Calculated properties

r²SCAN predicts that Sn2Y (space group Cmcm) has an absorption cross section per unit volume of a small sphere in water from 400 to 700 nm of 17 μm²/μm³ and an absorption cross section per unit volume of a small sphere in water from 700 to 1350 nm of 5.1 μm²/μm³.
r²SCAN gives SrCaAg (space group I4mm) an absorption cross section per unit volume of a small sphere in water from 400 to 700 nm of 60 μm²/μm³ and an absorption cross section per unit volume of a small sphere in water from 700 to 1350 nm of 6.0 μm²/μm³.
r²SCAN gives Os2SmSi2 (space group I4/mmm) an absorption cross section per unit volume of a small sphere in water from 400 to 700 nm of 18 μm²/μm³ and an absorption cross section per unit volume of a small sphere in water from 700 to 1350 nm of 8.9 μm²/μm³.
r²SCAN predicts that Ga4Ag8La (space group I4/mmm) has an absorption cross section per unit volume of a small sphere in water from 400 to 700 nm of 19 μm²/μm³ and an absorption cross section per unit volume of a small sphere in water from 700 to 1350 nm of 3.4 μm²/μm³.
r²SCAN gives VTi4B6 (space group Cmmm) an absorption cross section per unit volume of a small sphere in water from 400 to 700 nm of 14 μm²/μm³ and an absorption cross section per unit volume of a small sphere in water from 700 to 1350 nm of 5.1 μm²/μm³.
r²SCAN predicts that Ni6AsP (space group Amm2) has an absorption cross section per unit volume of a small sphere in water from 400 to 700 nm of 18 μm²/μm³ and an absorption cross section per unit volume of a small sphere in water from 700 to 1350 nm of 6.1 μm²/μm³.
r²SCAN predicts that VPtS2 (space group R-3m) has an absorption cross section per unit volume of a small sphere in water from 400 to 700 nm of 18 μm²/μm³ and an absorption cross section per unit volume of a small sphere in water from 700 to 1350 nm of 5.0 μm²/μm³.
r²SCAN gives GaIr2YSi (space group P4/nmm) an absorption cross section per unit volume of a small sphere in water from 400 to 700 nm of 16 μm²/μm³ and an absorption cross section per unit volume of a small sphere in water from 700 to 1350 nm of 6.4 μm²/μm³.
r²SCAN predicts that RuCaBN (space group P4/nmm) has an absorption cross section per unit volume of a small sphere in water from 400 to 700 nm of 28 μm²/μm³ and an absorption cross section per unit volume of a small sphere in water from 700 to 1350 nm of 3.5 μm²/μm³.
r²SCAN predicts that Au2ZnGa8 (space group C2/m) has an absorption cross section per unit volume of a small sphere in water from 400 to 700 nm of 8.0 μm²/μm³ and an absorption cross section per unit volume of a small sphere in water from 700 to 1350 nm of 2.6 μm²/μm³.
r²SCAN predicts that IrPtSr2N2 (space group Pmmm) has an absorption cross section per unit volume of a small sphere in water from 400 to 700 nm of 29 μm²/μm³ and an absorption cross section per unit volume of a small sphere in water from 700 to 1350 nm of 5.1 μm²/μm³.
r²SCAN gives FeCo2Si (space group P4/mmm) an absorption cross section per unit volume of a small sphere in water from 400 to 700 nm of 11 μm²/μm³ and an absorption cross section per unit volume of a small sphere in water from 700 to 1350 nm of 7.1 μm²/μm³.